Calculated properties

* amorphous indium zinc oxide with an atomic In:Zn ratio of 5:1, In atom (bonded to 6 O; 3.77 Å from the defect) at an O vacancy holding one H (charge +1; as H on metal; the missing O was bonded to 4 In; nearest metals In at 2.1 Å, In at 2.2 Å, In at 2.2 Å, In at 2.4 Å and In at 3.8 Å): DFT (r2SCAN) (remark: such values missed their lab check, which had only other elements; a learned potential made the glass; includes a lasting rearrangement of the glass) quadrupole coupling constant C_Q of ¹¹⁵In 140 MHz, electric field gradient asymmetry parameter 0.86
* amorphous indium gallium oxide with an atomic In:Ga ratio of 3:1, In atom (neighbours O at 2.07, 2.09, 2.11 and 2.12 Å; nearest metal In at 3.11 Å; 2.48 Å from the defect) at an O vacancy (charge +2; the missing O was bonded to 3 In; nearest metals In at 2.5 Å, In at 2.6 Å, In at 2.9 Å, Ga at 3.1 Å and In at 3.2 Å): LAK on r²SCAN geometries (remark: such values missed their lab check, which had only other elements; a learned potential made the glass; includes a lasting rearrangement of the glass) quadrupole coupling constant C_Q of ¹¹⁵In -238 MHz, electric field gradient asymmetry parameter 0.72
* amorphous In-Ga-Zn oxide (In:Ga:Zn = 3:1:2), In atom (bonded to 5 O; to 6 O without the defect; 2.48 Å from the defect) at an O vacancy (charge +2; the missing O was bonded to 1 In, 2 Ga and 1 Zn; nearest metals Zn at 2.2 Å, Ga at 2.3 Å, Ga at 2.4 Å, In at 2.5 Å and Zn at 3.4 Å): LAK on r²SCAN geometries (remark: such values missed their lab check, which had only other elements; a learned potential made the glass) quadrupole coupling constant C_Q of ¹¹⁵In 172 MHz
* amorphous multicomponent oxide with In, Ga and Zn cations in a mole ratio of 10:1:1, In atom (bonded to 5 O at 2.09 to 2.21 Å), defect-free, quenched sample 7: LAK on r²SCAN geometries (remark: such values missed their lab check, which had only other elements; a learned potential made the glass; the sign means little, as η is near 1) quadrupole coupling constant C_Q of ¹¹⁵In 79 MHz
* amorphous multicomponent oxide with In, Ga and Zn cations in a mole ratio of 2:1:2, In atom (bonded to 4 O; to 5 O without the defect; 2.44 Å from the defect) at an O vacancy (charge +2; the missing O was bonded to 2 In, 1 Ga and 1 Zn; nearest metals Ga at 2.1 Å, Zn at 2.4 Å, In at 2.4 Å, In at 2.7 Å and Ga at 3.0 Å): HSE06 on r²SCAN geometries (remark: such values missed their lab check, which had only other elements; a learned potential made the glass; includes a lasting rearrangement of the glass) quadrupole coupling constant C_Q of ¹¹⁵In 245 MHz
* amorphous In-Ga-Zn oxide (In:Ga:Zn = 2:3:1), In atom (bonded to 6 O at 2.10 to 2.61 Å), defect-free, quenched sample 7: r²SCAN with semicore states (remark: such values missed their lab check, which had only other elements; a learned potential made the glass) quadrupole coupling constant C_Q of ¹¹⁵In 183 MHz
* amorphous In₂O₃, In atom (with a share of the trapped electrons; neighbours O at 2.14, 2.17 and 2.18 Å; H at 2.08 Å; nearest metal In at 2.85 Å; 1.69 Å from the defect) at an O vacancy holding one H (charge -1; as H on metal; the missing O was bonded to 3 In; nearest metals In at 1.7 Å, In at 1.9 Å, In at 2.2 Å, In at 3.3 Å and In at 3.7 Å): DFT (r2SCAN) (remark: such values missed their lab check, which had only other elements; a learned potential made the glass; the structure isn't a minimum in HSE06; it may ionize in a larger cell; metals trap two of the electrons, and in HSE06 such forms are almost never as stable as charge +1) quadrupole coupling constant C_Q of ¹¹⁵In -246 MHz, electric field gradient asymmetry parameter 0.17
* amorphous multicomponent oxide with In, Ga and Zn cations in a mole ratio of 2:1:1, In atom (bonded to 5 O; to 6 O without the defect; 2.66 Å from the defect) at an O vacancy holding two H (charge +2; as one H on metal and a hydroxyl; the missing O was bonded to 1 In, 2 Ga and 1 Zn; nearest metals Ga at 1.7 Å, Zn at 2.0 Å, In at 2.2 Å, Ga at 2.9 Å and In at 3.8 Å): HSE06 on r²SCAN geometries (remark: such values missed their lab check, which had only other elements; a learned potential made the glass) quadrupole coupling constant C_Q of ¹¹⁵In -217 MHz
* amorphous indium zinc oxide with an atomic In:Zn ratio of 1:5, In atom (bonded to 5 O at 2.09 to 2.25 Å), defect-free, quenched sample 3: r²SCAN with semicore states (remark: such values missed their lab check, which had only other elements; a learned potential made the glass; the sign means little, as η is near 1) quadrupole coupling constant C_Q of ¹¹⁵In 268 MHz
* amorphous multicomponent oxide with In, Ga and Zn cations in a mole ratio of 4:1:1, In atom (bonded to 5 O; 3.25 Å from the defect) at interstitial H (charge +1; as a hydroxyl; nearest metals Zn at 2.5 Å, In at 2.6 Å, In at 2.6 Å, In at 3.3 Å and Zn at 3.4 Å): LAK on r²SCAN geometries (remark: such values missed their lab check, which had only other elements; a learned potential made the glass) quadrupole coupling constant C_Q of ¹¹⁵In 152 MHz
* amorphous multicomponent oxide with In, Ga and Zn cations in a mole ratio of 3:2:1, In atom (with a share of the trapped electrons; neighbours O at 2.13, 2.20, 2.23, 2.23 and 2.42 Å; nearest metal Ga at 3.07 Å; 1.98 Å from the defect) at an O vacancy (charge 0; the missing O was bonded to 3 In and 1 Ga; nearest metals Ga at 1.6 Å, In at 2.0 Å, In at 2.6 Å, In at 2.6 Å and In at 3.6 Å): DFT (r2SCAN) (remark: such values missed their lab check, which had only other elements; a learned potential made the glass) quadrupole coupling constant C_Q of ¹¹⁵In 146 MHz, electric field gradient asymmetry parameter 0.09
* amorphous indium zinc oxide with an atomic In:Zn ratio of 1:1, In atom (bonded to 5 O and 1 H; to 6 O without the defect; 1.98 Å from the defect) at interstitial H (charge -1; as H on metal; nearest metals In at 1.9 Å, In at 2.0 Å, In at 2.6 Å, In at 3.2 Å and In at 3.5 Å): HSE06 on r²SCAN geometries (remark: such values missed their lab check, which had only other elements; a learned potential made the glass; usually not the lowest form at this charge) quadrupole coupling constant C_Q of ¹¹⁵In 248 MHz
* amorphous multicomponent oxide with In, Ga and Zn cations in a mole ratio of 5:1:3, In atom (bonded to 6 O; 3.59 Å from the defect) at an O vacancy with one H 3.8 Å away (charge -1; as H on metal; the missing O was bonded to 1 Ga and 2 Zn; the metals nearest to the vacant site are In at 1.6 Å, In at 1.8 Å, Zn at 1.9 Å, Zn at 3.5 Å and In at 3.6 Å): DFT (r2SCAN) (remark: such values missed their lab check, which had only other elements; a learned potential made the glass; it may ionize in a larger cell; metals trap two of the electrons, and in HSE06 such forms are almost never as stable as charge +1) quadrupole coupling constant C_Q of ¹¹⁵In -225 MHz, electric field gradient asymmetry parameter 0.57
* amorphous multicomponent oxide with In, Ga and Zn cations in a mole ratio of 1:2:1, In atom (bonded to 5 O; 3.93 Å from the defect) at interstitial H (charge +1; as a hydroxyl; nearest metals Ga at 2.5 Å, Ga at 2.5 Å, Zn at 2.9 Å, In at 3.0 Å and In at 3.9 Å): DFT (r2SCAN) (remark: such values missed their lab check, which had only other elements; a learned potential made the glass; the sign means little, as η is near 1) quadrupole coupling constant C_Q of ¹¹⁵In -148 MHz, electric field gradient asymmetry parameter 0.96
* amorphous multicomponent oxide with In, Ga and Zn cations in a mole ratio of 1:1:4, In atom (with a share of the trapped electrons; neighbours O at 2.11, 2.12 and 2.12 Å; nearest metal In at 2.80 Å; 1.77 Å from the defect) at an O vacancy with one H 3.6 Å away (charge -1; as H on metal; the missing O was bonded to 2 In and 2 Zn; the metals nearest to the vacant site are In at 1.8 Å, In at 2.1 Å, Zn at 2.3 Å, Zn at 2.4 Å and In at 3.5 Å): DFT (r2SCAN) (remark: such values missed their lab check, which had only other elements; a learned potential made the glass; it may ionize in a larger cell; metals trap two of the electrons, and in HSE06 such forms are almost never as stable as charge +1; the sign means little, as η is near 1) quadrupole coupling constant C_Q of ¹¹⁵In -189 MHz, electric field gradient asymmetry parameter 0.95
* amorphous multicomponent oxide with In, Ga and Zn cations in a mole ratio of 1:4:1, In atom (bonded to 4 O at 2.02 to 2.08 Å), defect-free, quenched sample 6: LAK on r²SCAN geometries (remark: such values missed their lab check, which had only other elements; a learned potential made the glass) quadrupole coupling constant C_Q of ¹¹⁵In -175 MHz
* amorphous indium gallium oxide with an atomic In:Ga ratio of 2:1, In atom (bonded to 5 O; 2.92 Å from the defect) at interstitial H (charge -1; as H on metal; nearest metals Ga at 1.6 Å, In at 2.3 Å, In at 2.9 Å, In at 3.5 Å and In at 3.6 Å): DFT (r2SCAN) (remark: such values missed their lab check, which had only other elements; a learned potential made the glass; usually not the lowest form at this charge; includes a lasting rearrangement of the glass) quadrupole coupling constant C_Q of ¹¹⁵In -212 MHz, electric field gradient asymmetry parameter 0.78
* amorphous indium zinc oxide with an atomic In:Zn ratio of 1:3, In atom (bonded to 6 O at 2.09 to 2.27 Å), defect-free, quenched sample 5: LAK on r²SCAN geometries (remark: such values missed their lab check, which had only other elements; a learned potential made the glass; the sign means little, as η is near 1) quadrupole coupling constant C_Q of ¹¹⁵In 160 MHz
* amorphous indium zinc oxide with an atomic In:Zn ratio of 2:1, In atom (bonded to 6 O; to 5 O without the defect; 2.79 Å from the defect) at interstitial H (charge +1; as a hydroxyl; nearest metals Zn at 2.4 Å, In at 2.8 Å, In at 2.8 Å, In at 2.9 Å and In at 3.2 Å): DFT (r2SCAN) (remark: such values missed their lab check, which had only other elements; a learned potential made the glass) quadrupole coupling constant C_Q of ¹¹⁵In 199 MHz, electric field gradient asymmetry parameter 0.86
* amorphous InGaZnO4, In atom (bonded to 5 O; 2.68 Å from the defect) at an O vacancy holding two H (charge 0; as one H on metal and a hydroxyl; the missing O was bonded to 3 In; nearest metals In at 2.0 Å, In at 2.2 Å, In at 2.3 Å, Zn at 3.0 Å and In at 3.2 Å): HSE06 on r²SCAN geometries (remark: such values missed their lab check, which had only other elements; a learned potential made the glass; includes a lasting rearrangement of the glass) quadrupole coupling constant C_Q of ¹¹⁵In 431 MHz
* amorphous multicomponent oxide with In, Ga and Zn cations in a mole ratio of 2:1:3, In atom (bonded to 6 O; 3.67 Å from the defect) at interstitial H (charge -1; as H on metal; nearest metals Zn at 1.7 Å, In at 1.9 Å, Zn at 2.9 Å, Zn at 3.4 Å and Ga at 3.5 Å): HSE06 on r²SCAN geometries (remark: such values missed their lab check, which had only other elements; a learned potential made the glass; usually not the lowest form at this charge; includes a lasting rearrangement of the glass) quadrupole coupling constant C_Q of ¹¹⁵In -121 MHz
* amorphous indium gallium oxide with an atomic In:Ga ratio of 1:2, In atom (bonded to 6 O; 3.07 Å from the defect) at an O vacancy holding two H (charge +2; as one H on metal and a hydroxyl; the missing O was bonded to 3 Ga; nearest metals Ga at 1.8 Å, Ga at 2.3 Å, Ga at 2.7 Å, Ga at 3.0 Å and Ga at 3.0 Å): DFT (r2SCAN) (remark: such values missed their lab check, which had only other elements; a learned potential made the glass) quadrupole coupling constant C_Q of ¹¹⁵In 318 MHz, electric field gradient asymmetry parameter 0.40
* amorphous In-Ga oxide (In:Ga = 1:5), In atom (bonded to 5 O; to 6 O without the defect; 2.28 Å from the defect) at an O vacancy (charge +2; the missing O was bonded to 1 In and 2 Ga; nearest metals In at 2.3 Å, Ga at 2.5 Å, Ga at 2.9 Å, Ga at 3.1 Å and Ga at 3.3 Å): LAK on r²SCAN geometries (remark: such values missed their lab check, which had only other elements; a learned potential made the glass; includes a lasting rearrangement of the glass) quadrupole coupling constant C_Q of ¹¹⁵In -189 MHz
* amorphous multicomponent oxide with In, Ga and Zn cations in a mole ratio of 1:3:6, In atom (with a share of the trapped electrons; neighbours O at 2.06, 2.11 and 2.18 Å; nearest metal Ga at 2.63 Å; 1.62 Å from the defect) at an O vacancy (charge 0; the missing O was bonded to 1 In, 1 Ga and 2 Zn; nearest metals In at 1.6 Å, Ga at 1.9 Å, Zn at 2.1 Å, Zn at 2.1 Å and Zn at 3.5 Å): LAK on r²SCAN geometries (remark: such values missed their lab check, which had only other elements; a learned potential made the glass) quadrupole coupling constant C_Q of ¹¹⁵In -288 MHz, electric field gradient asymmetry parameter 0.78
* amorphous In-Ga-Zn oxide (In:Ga:Zn = 5:1:6), In atom (bonded to 6 O at 2.10 to 2.37 Å), defect-free, quenched sample 5: LAK on r²SCAN geometries (remark: such values missed their lab check, which had only other elements; a learned potential made the glass) quadrupole coupling constant C_Q of ¹¹⁵In -140 MHz
* amorphous indium zinc oxide with an atomic In:Zn ratio of 1:2, In atom (bonded to 6 O at 2.12 to 2.26 Å), defect-free, quenched sample 7: r²SCAN with semicore states (remark: such values missed their lab check, which had only other elements; a learned potential made the glass) quadrupole coupling constant C_Q of ¹¹⁵In -183 MHz
* amorphous multicomponent oxide with In, Ga and Zn cations in a mole ratio of 3:1:1, In atom (bonded to 5 O; 2.71 Å from the defect) at interstitial H (charge -1; as H on metal; nearest metals Zn at 1.6 Å, In at 2.0 Å, In at 2.7 Å, Ga at 3.1 Å and In at 3.4 Å): LAK on r²SCAN geometries (remark: such values missed their lab check, which had only other elements; a learned potential made the glass; usually not the lowest form at this charge) quadrupole coupling constant C_Q of ¹¹⁵In 283 MHz
* amorphous multicomponent oxide with In, Ga and Zn cations in a mole ratio of 4:2:3, In atom (bonded to 5 O; to 6 O without the defect; 2.41 Å from the defect) at an O vacancy (charge 0; the missing O was bonded to 2 In and 2 Zn; nearest metals Zn at 1.8 Å, In at 1.9 Å, Zn at 2.1 Å, In at 2.4 Å and Ga at 3.4 Å): DFT (r2SCAN) (remark: such values missed their lab check, which had only other elements; a learned potential made the glass) quadrupole coupling constant C_Q of ¹¹⁵In 279 MHz, electric field gradient asymmetry parameter 0.77